{"compound": "amorphous In-Ga-Zn oxide (In:Ga:Zn = 4:1:1)", "system": "O atom (bonded to 3 In; 3.01 Å from the defect) at an O vacancy holding one H (charge -1; as H on metal; the missing O was bonded to 3 In and 1 Zn; nearest metals Zn at 1.6 Å, In at 2.1 Å, In at 2.2 Å, In at 3.6 Å and In at 3.7 Å)", "method": "r2SCAN", "remark": "not checked against measurements; a learned potential made the glass; it may ionize in a larger cell; metals trap two of the electrons, and in HSE06 such forms are almost never as stable as charge +1; includes a lasting rearrangement of the glass; without the cell's charged background, about 0.2 eV higher per unit of positive charge; with the core hole its sign may differ", "O 1s binding energy shift in the initial-state approximation, relative to the O mean in the pristine film [eV]": -0.53, "initial-state chemical shift of the O 1s XPS binding energy from the same atom's defect-free value [eV]": 0.26}